First-principles data

Within LAK on r2SCAN geometries, a Zn atom (bonded to 4 O; 3.16 Å from the defect) at interstitial H (charge -1; as a hydroxyl; nearest metals Zn at 2.5 Å, Zn at 2.5 Å, Zn at 2.7 Å, Zn at 3.2 Å and Zn at 3.6 Å) in InGaZnO$_{4}$ (amorphous, low density, 5.53 g/cm³) (remark: such values missed their lab check; a learned potential made the glass; it may ionize in a larger cell; metals trap two of the electrons, and in HSE06 such forms are almost never as stable as charge +1; includes a lasting rearrangement of the glass) is found to have a ⁶⁷Zn NMR quadrupolar coupling parameter C_Q of -29.3 MHz.